First-principles data

Calculations on the reaction SiMe(NMe2)3 → SiMe(NMe2)2* + NMe2* (SiMe(NMe2)3 = tris(dimethylamino)(methyl)silane) on clean TiN(100) surface (1.16 nm² cell) with r2SCAN+rVV10 (remark: not checked against measurements) yield an energy of the adsorbed products relative to the separated reactants of -1.24 eV.
Calculations on an In atom (neighbours O at 2.08, 2.09, 2.09, 2.19 and 2.26 Å; nearest metal In at 3.14 Å; 4.9 Å from the defect) at an O vacancy (charge +1; the missing O was bonded to 2 In and 1 Ga; nearest metals Ga at 1.7 Å, In at 2.1 Å, In at 2.4 Å, Ga at 3.4 Å and Zn at 3.5 Å) in amorphous In-Ga-Zn oxide (In:Ga:Zn = 3:1:2) with r²SCAN (remark: a learned potential made the glass; this form is never the stable one in HSE06) yield a s-orbital spin population in the atom's PAW sphere of 0.005 electrons, a p-orbital spin population in the atom's PAW sphere of 0.004 electrons and a d-projected spin population within the atomic PAW sphere of 0.001 electrons.
With transition-state theory on rev-vdW-DF2//r2SCAN+rVV10, we obtain for HfCl4 adsorbed on a full inhibitor layer of aniline (bound by aniline + OH* → C6H6N* + H2O; 4.5 per nm²), less one molecule per cell, on OH-terminated amorphous Al2O3 (7.2 OH nm⁻²) (1.11 nm² cell) (remark: not checked against measurements; one patch of a glass that a learned potential made; the slab has a lower form; with estimated vibrations) a molecular desorption activation energy from the local Arrhenius slope at 250 °C of 1.02 eV, a log10 k_des (k_des in s⁻¹) for desorption of the intact molecule at 150 °C of 4.9, a log10 k_des (k_des in s⁻¹) for desorption of the intact molecule at 250 °C of 7.2 and a log10 k_des (k_des in s⁻¹) for desorption of the intact molecule at 350 °C of 8.8.
With r2SCAN on r2SCAN+rVV10 geometries, we obtain for a C atom (in C6H17HfN2O; bonded to 3 H and C; one of 2 alike) of the adsorbed product of the step O-Hf(NEtMe)3* + H2O → O-Hf(NEtMe)2(OH)* + HNEtMe (earlier: Hf(NEtMe)4 binds at O-H and loses NEtMe as HNEtMe) on OH-terminated α-cristobalite SiO2(101) bearing 4.9 single Si–OH groups per square nanometer (coverage 0.61 per nm²) (remark: the product may have lower forms) a Bader charge on C in the ground state of 0.09 e, a QTAIM charge of C in the presence of the core hole, including the hole's charge of -1.04 e, a ΔN_Bader of the adsorbate (core-hole state minus ground state, overestimates charge transfer) of 0.05 and a full span of initial-state C 1s XPS shifts within the set of like atoms (highest − lowest) of 0.25 eV.
Calculations on an isolated neutral S–Cr atom pair (lowest electronic state found, relative to the separate atoms) with scalar-relativistic CCSD(T) (remark: not checked against measurements) yield a V(r = 1.1 Å) of 40.82 eV, a V(r = 1.2 Å) of 25.62 eV, a V(r = 1.3 Å) of 15.23 eV, a V(r = 1.4 Å) of 8.481 eV, a V(r = 1.5 Å) of 3.987 eV and a V(r = 1.6 Å) of 1.128 eV.
Calculations on isolated Hf atom on substrate-free 1H-WS2 single layer with two side-by-side through-thickness S divacancies with HSE06+rVV10 on r2SCAN+rVV10 geometries (remark: not checked against measurements; leaving the opening costs more) yield a permeation barrier across the sheet, referenced to the landing site of 3.41 eV.
With ωB97M-V//ωB97X-D3(BJ), we obtain for the gas-phase dissociative ionization e⁻ + InMe(dmp) → In(dmp)⁺ + CH3 + 2 e⁻ (dmp: 3-dimethylaminopropyl) (remark: not checked against measurements) a thermochemical onset at 0 K of 7.64 eV.
Calculations on an In atom (bonded to 5 O at 2.08 to 2.33 Å) in amorphous In-Ga-Zn oxide (In:Ga:Zn = 5:1:6) (defect-free, quenched sample 3) with r²SCAN (remark: such values missed their lab check, which had only other elements; a learned potential made the glass) yield a ¹¹⁵In nuclear quadrupole coupling constant (C_Q) of -211 MHz and an EFG asymmetry parameter η of 0.11.
Calculations on HfO2 with the monoclinic P21/c structure and dual cation substitution by Ba (6.25%) and Mo (6.25%) (stress-free, one quasi-random Hf28Ba2Mo2O64 cell) with HSE (remark: not checked against measurements) yield a mean high-frequency relative permittivity of 4.33.
Calculations on the point defect Ru_Ag in fcc Ag with GGA-PBEsol (remark: this method missed its lab check) yield a defect relaxation volume of -3.6 Å^3, a dE_f/dε for biaxial strain in the (111) plane, tension positive of 30 meV/% and a strain derivative of the defect formation energy under uniaxial tension along [100] of 4 meV/%.
Calculations on Ba-doped tetragonal (P42/nmc) Hf0.25Zr0.75O2 with Ba on 6.25% of cation sites and compensating vacancies on 3.12% of O sites (stress-free, one quasi-random Zr23Hf7Ba2O62 cell) with HSE (remark: the same calculation in r2SCAN+rVV10 missed its lab check; the tetragonal cell is distorted, and is tetragonal only on average; linear only in small fields) yield an average clamped static dielectric constant of 37.9, a lowest eigenvalue of the clamped static dielectric tensor of 29.8, an intermediate principal value of the clamped static dielectric tensor of 36.5 and a highest principal component of the static clamped-strain permittivity of 47.4.
Calculations on a Zn atom (bonded to 4 O; 3.42 Å from the defect) at an O vacancy holding one H (charge -1; as H on metal; the missing O was bonded to 2 Ga and 2 Zn; nearest metals Ga at 1.3 Å, Zn at 1.8 Å, Zn at 2.0 Å, Zn at 3.1 Å and Ga at 3.6 Å) in a-In–Ga–Zn–O with cation ratio In:Ga:Zn = 1:3:6 with r²SCAN (remark: such values missed their lab check; a learned potential made the glass; metals trap two of the electrons, and in HSE06 such forms are almost never as stable as charge +1; includes a lasting rearrangement of the glass) yield a ⁶⁷Zn quadrupolar coupling constant C_Q of 25.8 MHz and an EFG asymmetry parameter η of 0.33.
Calculations on the reaction Hf(NMe2)4 → Hf(NMe2)3* + NMe2* (Hf(NMe2)4 = tetrakis(dimethylamido)hafnium) at a full inhibitor layer of acetylacetone (enol) (bound by Hacac → C5H7O2* + ½ H2; 2.7 per nm²) on bare W(110) (1.48 nm² cell) with r2SCAN+rVV10 (remark: not checked against measurements; an unconfirmed saddle; the inhibitors move aside, over an unknown barrier) yield a transition-state energy referenced to the reactants at infinite separation of 1.17 eV, an activation energy Ea referenced to the adsorbed state of 1.96 eV and a shift of the transition-state energy by the inhibitor, inhibited less uninhibited surface, each at its best site of 4.76 eV.
Calculations on the reaction 2 RuCl4(g) + 3 SiHCl3(g) + 7 H2(g) → Ru2Si3(s) + 17 HCl(g) with optB88-vdW//rev-vdW-DF2 (remark: this method missed its lab check, putting depositions too far uphill) yield a reaction energy without zero-point or thermal corrections of 1.11 eV, a reaction free energy at 200 °C with each gas at 1 bar of -2.08 eV, a reaction free energy at 300 °C with each gas at 1 bar of -2.75 eV and a reaction free energy at 400 °C with each gas at 1 bar of -3.41 eV.
Calculations on a Ga atom (bonded to 4 O; 2.60 Å from the defect) at interstitial H (charge +1; as a hydroxyl; nearest metals Zn at 2.6 Å, Ga at 2.6 Å, Zn at 2.7 Å, In at 2.8 Å and In at 3.2 Å) in amorphous InGaZnO4 (cooled at 3 K/ps) with LAK on r2SCAN geometries (remark: such values missed their lab check; a learned potential made the glass; includes a lasting rearrangement of the glass) yield a ⁷¹Ga quadrupolar coupling constant C_Q of 13.5 MHz.
Calculations on monoclinic (P21/c) HfO2 with Cd on 6.25% of the cation sites and compensating vacancies on 3.12% of the O sites (stress-free, one quasi-random Hf30Cd2O62 cell) with r2SCAN+rVV10 yield an average clamped static dielectric constant of 17.0, a lowest eigenvalue of the clamped static dielectric tensor of 14.6, an intermediate principal value of the clamped static dielectric tensor of 17.7 and a highest principal component of the static clamped-strain permittivity of 18.7.